First-principles data

r2SCAN+U gives monoclinic Sn₂InCeBr₈ (P2/m) a Ce spin moment magnitude (with SOC) of 1.00 μ_B and a total spin magnetic moment with spin-orbit coupling of 0.99 μB per formula unit.
r²SCAN gives Na3Sc2PaS6 (C2/m) a Sc spin moment magnitude (with SOC) of 0.17 μ_B and a Pa spin moment magnitude (with SOC) of 0.87 μ_B.
r2SCAN+rVV10 gives monoclinic BiCmBr₆ (C2) a magnitude of the Cm spin magnetic moment with spin-orbit coupling of 6.58 μ_B and a total spin magnetic moment with spin-orbit coupling of 6.84 μB per formula unit.
r2SCAN+U predicts that monoclinic PtCoY₂O₆ (P2₁/c) has a Co spin moment magnitude (with SOC) of 2.56 μ_B and a total spin magnetic moment with spin-orbit coupling of 2.99 μB per formula unit.
r2SCAN+U gives PbFe2F8 (I-42m) a Fe spin moment magnitude (with SOC) of 4.02 μ_B.
r²SCAN gives cubic Tl₂EuNa (Fm3̄m) a Eu spin moment magnitude (with SOC) of 6.86 μ_B.
r²SCAN predicts that tetragonal HgCaNaF₆ (P4₂nm) has a Hg spin moment magnitude (with SOC) of 0.33 μ_B.
r²SCAN gives BaMnPoO6 (P312) a Mn spin moment magnitude (with SOC) of 2.46 μ_B.
r2SCAN+U gives monoclinic NpBa₂K₂O₆ (C2/m) a Np spin moment magnitude (with SOC) of 0.98 μ_B and a total spin magnetic moment with spin-orbit coupling of 0.95 μB per formula unit.
r²SCAN predicts that Fe2Ni2Pd2Pt (C2/m) has a Fe spin moment magnitude (with SOC) of 3.30 μ_B, a Ni spin moment magnitude (with SOC) of 0.84 μ_B, a Pd spin moment magnitude (with SOC) of 0.30 μ_B, a Pt spin moment magnitude (with SOC) of 0.39 μ_B and a total spin magnetic moment with spin-orbit coupling of 8.88 μB per formula unit.
r²SCAN gives rhombohedral ZnAmPO (R3̄m) an Am spin moment magnitude (with SOC) of 5.27 μ_B and a total spin magnetic moment with spin-orbit coupling of 5.83 μB per formula unit.
r²SCAN gives MnPdAu2 (P4/mmm) a Mn spin moment magnitude (with SOC) of 4.21 μ_B and a total spin magnetic moment with spin-orbit coupling of 4.42 μB per formula unit.
r2SCAN+rVV10 predicts that K5EuTaP4 (Cc) has a Eu spin moment magnitude (with SOC) of 6.81 μ_B and a total spin magnetic moment with spin-orbit coupling of 6.98 μB per formula unit.
r2SCAN+U+rVV10 gives rhombohedral MnTl₃NaCl₆ (R3̄c) a Mn spin moment magnitude (with SOC) of 4.49 μ_B.
r2SCAN+rVV10 gives Fr2AgCmCl6 (Fm-3m) a magnitude of the Cm spin magnetic moment with spin-orbit coupling of 6.47 μ_B and a total spin magnetic moment with spin-orbit coupling of 6.83 μB per formula unit.
r²SCAN predicts that rhombohedral ZnPuPN (R3̄m) has a Pu spin moment magnitude (with SOC) of 3.56 μ_B, a N spin moment magnitude (with SOC) of 0.29 μ_B and a total spin magnetic moment with spin-orbit coupling of 3.85 μB per formula unit.
r2SCAN+U gives BiMnSnO6 (Pc) a Mn spin moment magnitude (with SOC) of 3.34 μ_B.
r²SCAN predicts that Ac5Ta2O12 (C2/m) has a Ta spin moment magnitude (with SOC) of 0.17 μ_B.
r2SCAN+U predicts that orthorhombic TaCrBiO₆ (Cmm2) has a Cr spin moment magnitude (with SOC) of 2.41 μ_B.
r2SCAN+rVV10 predicts that rhombohedral PaHCl (R3̄m) has a Pa spin moment magnitude (with SOC) of 0.44 μ_B and a total spin magnetic moment with spin-orbit coupling of 0.81 μB per formula unit.
r2SCAN+U predicts that LaCrWO6 (P-31c) has a Cr spin moment magnitude (with SOC) of 2.43 μ_B and a total spin magnetic moment with spin-orbit coupling of 3.00 μB per formula unit.
r2SCAN+rVV10 predicts that monoclinic OsAuBr₆ (C2/m) has an Au spin moment magnitude (with SOC) of 0.33 μ_B and an Os spin moment magnitude (with SOC) of 1.07 μ_B.
r2SCAN+rVV10 gives tetragonal AmAl₂Te₄ (P4/nbm) an Am spin moment magnitude (with SOC) of 6.59 μ_B and a total spin magnetic moment with spin-orbit coupling of 6.86 μB per formula unit.
r²SCAN predicts that monoclinic Cr₂PdTl₂S₆ (C2/m) has a Cr spin moment magnitude (with SOC) of 2.72 μ_B.